Computed values

Compound & Case & Functional & Remark & Result \\
\hline
wurtzite Al0.75Sc0.25N alloyed with Ga at 16.7% of the cation sites & (0001) film, +3% biaxial strain, one Al28Sc12Ga8N48 SQS, lowest-barrier unconstrained switching path found, 48 f.u. & LDA & not checked against measurements & ferroelectric switching barrier 55.6 meV per formula unit \\
OH_ads → H_ads + O_ads on the (110) surface of molybdenum & - & r2SCAN+rVV10//rev-vdW-DF2 & not checked against measurements & reaction energy with each species adsorbed separately -1.17 eV \\